Simulation summary

carbon [Fd-3m], Ag_C, charge -2, spin 1/2, about Cs symmetry, nucleus: C with 4 C at 1.52 to 1.55 Å, 2.31 Å from the atom with the most spin / DD-PBE0 on HSE06 geometries / ¹³C isotropic hyperfine parameter a_iso 29.1 MHz / dipolar ¹³C hyperfine coupling constant T (A∥ = a_iso + 2T) 2.90 MHz / integrated spin magnetization in the atom's Voronoi volume 0.025 electrons
4H-silicon carbide [P63mc], Al_Si–Be_Si complex, 4H polytype, charge -1, spin 1, on the hexagonal site of Si and the hexagonal site of Si, about C1 symmetry, nucleus: C with 2 Si at 1.84 to 1.85 Å, 1 Be at 1.85 Å and 1 Al at 2.00 Å, 3.2 Å from the atom with the most spin / DD-PBE0 on HSE06 geometries (remark: the ground state is unsure) / ¹³C isotropic hyperfine parameter a_iso 19.5 MHz / dipolar ¹³C hyperfine coupling constant T (A∥ = a_iso + 2T) 16.4 MHz / integrated spin magnetization in the atom's Voronoi volume 0.397 electrons